## SnPb₅S₂Te₄ (space group Cm)
DFT-r2SCAN results
remark: without LO-TO splitting
highest phonon wavenumber at q = 0 (without LO–TO splitting): 195 1/cm